DFT results

Crystal & Symmetry & Functional & Remark & Maximum zone-center phonon frequency (no LO-TO splitting) [cm^-1] \\
\hline
In₃Fe & P4₂/mnm, No. 136 & HSE06 hybrid DFT & doubtful: a missing or small moment may come from starting with too little spin, or none; without LO-TO splitting & 266 \\
AuMgP & P6₃/mmc, No. 194 & MACE-MPA-0 (machine-learned potential) & without LO-TO splitting & 235 \\
Ta2Ir5RuAl4 & I4/mmm & DFT (PBEsol) & without LO-TO splitting & 370 \\
Al₅Mn₂Cr & I4/mmm, No. 139 & SevenNet-l3i5 (machine-learned potential) & without LO-TO splitting & 363 \\
Mn₅Si₂Al & I4/mmm, No. 139 & MACE-MPA-0 (machine-learned potential) & without LO-TO splitting & 305 \\
Au5Ag4Bi & P3m1 & PET-OMAD-S (machine-learned potential) & without LO-TO splitting & 168 \\
RuMnTa₄ & Pmmn, No. 59 & PET-OMat-S (machine-learned potential) & without LO-TO splitting & 244 \\
CsCN (cesium cyanide) & Pmmn, No. 59 & r2SCAN meta-GGA & without LO-TO splitting & 2133 \\
TiPt2 & I41/amd & MACE-MPA-0 (machine-learned potential) & without LO-TO splitting & 260 \\
AuCuCs₂Cl₂Br₄ & I4/mmm, No. 139 & DFT (PBEsol) & without LO-TO splitting & 376 \\
Al₃Zn₅La₂ & P-4m2, No. 115 & PET-OMat-S (machine-learned potential) & without LO-TO splitting & 322 \\
Ir₂MoMg & P4/mmm, No. 123 & HSE06 hybrid DFT & without LO-TO splitting & 316 \\
Ir₂Ti & Cmmm, No. 65 & DFT (PBEsol) & without LO-TO splitting & 312 \\
NbMn8Ni3 & P3m1 & SevenNet-l3i5 (machine-learned potential) & without LO-TO splitting & 448 \\
Eu₂STe & Pmc2₁, No. 26 & DFT (PBEsol) & without LO-TO splitting & 243 \\
UKF₆ & R-3, No. 148 & HSE06 hybrid DFT & doubtful; without LO-TO splitting & 616 \\
AlIn₂P₂Sb & P-3m1, No. 164 & optB88-vdW & without LO-TO splitting & 253 \\
Ir2PtAl3 & Cmmm & MACE-MPA-0 (machine-learned potential) & without LO-TO splitting & 315 \\
CoTiHfSi₂ & I-4m2, No. 119 & DFT-LDA & without LO-TO splitting & 557 \\
Pb₃SrPo₄ & Pm-3m, No. 221 & DFT (PBEsol) & without LO-TO splitting & 128 \\
C10H10Br4N2Pt & C2/m & r²SCAN+D3(BJ) & without LO-TO splitting & 3253 \\
Fe₇Ti₂ & Fmmm, No. 69 & MACE-MPA-0 (machine-learned potential) & without LO-TO splitting & 340 \\
NbOBr₃ (niobium oxytribromide) & Aem2, No. 39 & PET-OMat-S+D3(BJ) (machine-learned potential) & without LO-TO splitting & 868 \\
SnAl₂GaPtSc₃Ge & Ima2, No. 46 & PET-OMat-S (machine-learned potential) & without LO-TO splitting & 330 \\